monoclinic Zn2NiWO6 (P21/c) by r²SCAN+U shifted to the HSE06 gap -> E_onset (direct absorption, α = 1/μm) 3.72 eV, computed blueshift of the absorption onset from the bandgap 0.12 eV, E_onset (direct absorption, α = 10/μm) 4.08 eV, direct absorption coefficient at 589 nm 0.00 per μm, limiting efficiency of a 0.5-micrometre-thick solar cell based on the direct absorption spectrum 0.5 %
hexagonal Nd2OSeF2 (P63/m) by r²SCAN shifted to the HSE06 gap (remark: 4f levels left out) -> E_onset (direct absorption, α = 1/μm) 3.87 eV, computed blueshift of the absorption onset from the bandgap 0.20 eV, E_onset (direct absorption, α = 10/μm) 4.40 eV, direct absorption coefficient at 589 nm 0.00 per μm, limiting efficiency of a 0.5-micrometre-thick solar cell based on the direct absorption spectrum 0.2 %
rhombohedral CoAlO3 (R-3) by r²SCAN+U shifted to the HSE06 gap -> E_onset (direct absorption, α = 1/μm) 4.48 eV, computed blueshift of the absorption onset from the bandgap 0.01 eV, E_onset (direct absorption, α = 10/μm) 4.63 eV, direct absorption coefficient at 589 nm 0.00 per μm, limiting efficiency of a 0.5-micrometre-thick solar cell based on the direct absorption spectrum 0.0 %
triclinic LiMnO(AsO4) (P-1) by r²SCAN+U shifted to the HSE06 gap -> E_onset (direct absorption, α = 1/μm) 2.84 eV, computed blueshift of the absorption onset from the bandgap 0.08 eV, E_onset (direct absorption, α = 10/μm) 3.47 eV, direct absorption coefficient at 589 nm 0.00 per μm, limiting efficiency of a 0.5-micrometre-thick solar cell based on the direct absorption spectrum 6.1 %
monoclinic BiGaHfO5 (C2/c) by r²SCAN shifted to the HSE06 gap+SOC -> E_onset (direct absorption, α = 1/μm) 3.21 eV, computed blueshift of the absorption onset from the bandgap 0.47 eV, E_onset (direct absorption, α = 10/μm) 3.47 eV, direct absorption coefficient at 589 nm 0.00 per μm, limiting efficiency of a 0.5-micrometre-thick solar cell based on the direct absorption spectrum 3.5 %
monoclinic Ba3Ca2Si2N6 (C2/c) by r²SCAN shifted to the HSE06 gap -> E_onset (direct absorption, α = 1/μm) 3.10 eV, computed blueshift of the absorption onset from the bandgap 0.47 eV, E_onset (direct absorption, α = 10/μm) 3.59 eV, direct absorption coefficient at 589 nm 0.00 per μm, limiting efficiency of a 0.5-micrometre-thick solar cell based on the direct absorption spectrum 3.2 %
KHg3F7 (C2/m) by r²SCAN shifted to the HSE06 gap -> E_onset (direct absorption, α = 1/μm) 3.70 eV, computed blueshift of the absorption onset from the bandgap 0.77 eV, E_onset (direct absorption, α = 10/μm) 4.82 eV, direct absorption coefficient at 589 nm 0.00 per μm, limiting efficiency of a 0.5-micrometre-thick solar cell based on the direct absorption spectrum 1.2 %
NaInSiF6 (P312) by r²SCAN shifted to the HSE06 gap -> E_onset (direct absorption, α = 1/μm) 5.46 eV, computed blueshift of the absorption onset from the bandgap 0.17 eV, E_onset (direct absorption, α = 10/μm) 5.49 eV, direct absorption coefficient at 589 nm 0.00 per μm, limiting efficiency of a 0.5-micrometre-thick solar cell based on the direct absorption spectrum 0.0 %
monoclinic Tl2ZrW3O12 (C2) by r²SCAN shifted to the HSE06 gap -> E_onset (direct absorption, α = 1/μm) 4.54 eV, computed blueshift of the absorption onset from the bandgap 0.22 eV, E_onset (direct absorption, α = 10/μm) 5.01 eV, direct absorption coefficient at 589 nm 0.00 per μm, limiting efficiency of a 0.5-micrometre-thick solar cell based on the direct absorption spectrum 0.0 %
orthorhombic NaSrAsO4 (Pnma) by r²SCAN shifted to the HSE06 gap -> E_onset (direct absorption, α = 1/μm) 6.04 eV, computed blueshift of the absorption onset from the bandgap 0.46 eV, E_onset (direct absorption, α = 10/μm) 6.62 eV, direct absorption coefficient at 589 nm 0.00 per μm, limiting efficiency of a 0.5-micrometre-thick solar cell based on the direct absorption spectrum 0.0 %
monoclinic C12H10CdN2O8 (P2/c) by r²SCAN+rVV10 shifted to the HSE06 gap -> E_onset (direct absorption, α = 1/μm) 3.66 eV, computed blueshift of the absorption onset from the bandgap 0.13 eV, E_onset (direct absorption, α = 10/μm) 3.80 eV, direct absorption coefficient at 589 nm 0.00 per μm, limiting efficiency of a 0.5-micrometre-thick solar cell based on the direct absorption spectrum 0.8 %
tetragonal RbH2PO4 (I-42d) by r²SCAN shifted to the HSE06 gap -> E_onset (direct absorption, α = 1/μm) 8.43 eV, computed blueshift of the absorption onset from the bandgap 1.11 eV, E_onset (direct absorption, α = 10/μm) 9.05 eV, direct absorption coefficient at 589 nm 0.00 per μm, limiting efficiency of a 0.5-micrometre-thick solar cell based on the direct absorption spectrum 0.0 %